Computed values

Within DFT-r2SCAN, the (110) Pt3Al surface (space group Pm-3m) (terminated by PtAl over 2 Pt) is found to have a work function of 4.84 eV.
Within DFT-r2SCAN, the (110) CaFe4Al8 surface (space group I4/mmm) (terminated by CaFe2 over 2 Al) is found to have a work function of 3.10 eV.
the (100) AgGeSiP3 surface (space group Cm) (terminated by Ge over P) was studied in DFT-r2SCAN, where its work function equals 5.43 eV.
Within r2SCAN+rVV10, the (001) Y4InS2 surface (space group Cmcm) (terminated by YIn over Y) is found to have a work function of 3.48 eV.
the (110) Fe6Ge5 surface (space group C2/m) (terminated by 2 Ge over Fe) was studied in DFT-r2SCAN, where its work function equals 4.62 eV.
the (001) Zr3Rh7Si4 surface (space group C2/m) (terminated by Rh over Zr) was studied in DFT-r2SCAN, where its work function equals 3.96 eV.
Within DFT-r2SCAN, the (110) B2 ScRu surface (space group Pm-3m) (terminated by ScRu over ScRu) is found to have a work function of 4.14 eV.
the (211) anti-Th3P4-type Y4Sb3 surface (terminated by half a plane of Y over Y and Sb) was studied in r2SCAN+rVV10, where its work function equals 2.74 eV.
the (111) Ti3AlN surface (space group Pm-3m) (terminated by N over Ti3Al) was studied in DFT-r2SCAN, where its work function equals 4.92 eV.
The (111) surface of Rh2CuGe (space group Fm-3m) (ending in half a plane of Ge over Rh) was studied in DFT-r2SCAN, where its work function equals 4.74 eV.
Within DFT-r2SCAN, the (310) Sr3Ta4O12 surface (space group Im-3) (terminated by half a plane of O over SrTa2O2) is found to have a work function of 2.87 eV.
The (0001) surface of MgCr3(SO4)6 (space group R3) (ending in Cr over 3 O, 3 O, 3 S, 3 O and 3 O) was studied in DFT-r2SCAN, where its work function equals 7.66 eV.
Within DFT-r2SCAN, the (111) TbPt4In surface (space group F-43m) (terminated by half a plane of In over 3 Pt) is found to have a work function of 4.56 eV.
Within DFT-r2SCAN, the (0001) surface of Sc4PdPt2 (space group R-3m) (ending in Sc over Pt) is found to have a work function of 2.66 eV.
the (001) ScTiN2 surface (space group P4/mmm) (terminated by TiN over ScN) was studied in DFT-r2SCAN, where its work function equals 2.91 eV.
Within DFT-r2SCAN, the (110) surface of Th3Si2 (space group P4/mbm) (ending in Si over Th2Si2) is found to have a work function of 4.06 eV.
The (10-11) surface of TmMn2 (space group P63/mmc) (ending in Tm over Tm and 2 Mn) was studied in DFT-r2SCAN, where its work function equals 2.75 eV.
Within DFT-r2SCAN, the (101) La8Ir5Pd surface (space group I-4) (terminated by Ir over La and 2 La) is found to have a work function of 2.81 eV.
Within DFT-r2SCAN, the (201) Sc4C5 surface (space group Pbam) (terminated by C over ScC) is found to have a work function of 2.90 eV.
Within DFT-r2SCAN, the (001) Ti3PtGa2 surface (space group P4/mmm) (terminated by Ga over Ti and Pt) is found to have a work function of 4.03 eV.
the (100) PrTi2Al20 surface (space group Fd-3m) (terminated by half a plane of Al over 2 Al) was studied in DFT-r2SCAN, where its work function equals 4.15 eV.
the (001) Sc3Te4 surface (space group C2/m) (terminated by Sc over Te) was studied in r2SCAN+rVV10, where its work function equals 3.37 eV.
the (001) Y5AlTe4 surface (space group I4/m) (terminated by Y5AlTe4 over Y5AlTe4) was studied in r2SCAN+rVV10, where its work function equals 3.25 eV.
Within DFT-r2SCAN, the (10-10) CaAgAs surface (space group P-62m) (terminated by Ag over As) is found to have a work function of 3.66 eV.
Within DFT-r2SCAN, the (0001) LaPtIn surface (space group P-62m) (terminated by Pt2In3 over La3Pt) is found to have a work function of 4.12 eV.
the (110) ordered Ba0.5Sr0.5Mg surface (space group Fm-3m) (terminated by BaSrMg2 over BaSrMg2) was studied in DFT-r2SCAN, where its work function equals 2.62 eV.
Within DFT-r2SCAN, the (001) SrAg2InGe surface (space group Imm2) (terminated by Sr over Ge) is found to have a work function of 2.34 eV.
Within DFT-r2SCAN, the (101) La2Co3NiP4 surface (space group P-4m2) (terminated by 0.5 La (out of 2 La) over NiP) is found to have a work function of 3.67 eV.
the (110) NpAl2 surface (space group Fd-3m) (terminated by NpAl over Al) was studied in DFT-r2SCAN, where its work function equals 3.31 eV.
Within DFT-r2SCAN, the (11-21) TbPdIn surface (space group P-62m) (terminated by 2 Pd over 2 Tb) is found to have a work function of 3.59 eV.
The (101) surface of BaIr2P2 (space group I4/mmm) (ending in P over Ir) was studied in DFT-r2SCAN, where its work function equals 3.92 eV.
Within DFT-r2SCAN, the (103) La16Ni8O33 surface (space group I-4) (terminated by 4 O (out of 9 O) over O) is found to have a work function of 4.28 eV.